Task: estimate the r²SCAN molecular dynamics result for the recoil ejection of ZnCl2 from the surface of rearranged form of amorphous InGaZnO4 with OH, then modified (added HCl: 6.9 per nm²) (kick along the outward normal to the group ZnCl2 as a whole, which has 2 Zn-Cl bonds to the surface and whose Zn lies 2.13 Å below the highest atom, 1.16 nm² cell at 0 K, one trajectory after a recoil of 2.843 eV) (remark: may be off, as the trajectory didn't conserve energy well; a learned potential made the glass).
Answer: F_restoring on ZnCl2 at t = 26.8 fs 1.37 eV/Å, F_restoring on ZnCl2 at t = 55.3 fs 1.47 eV/Å, F_restoring on ZnCl2 at t = 92.8 fs 1.08 eV/Å, F_restoring on ZnCl2 at t = 140.8 fs 0.63 eV/Å, F_restoring on ZnCl2 at t = 202.3 fs 0.19 eV/Å and F_restoring on ZnCl2 at t = 271.3 fs 0.06 eV/Å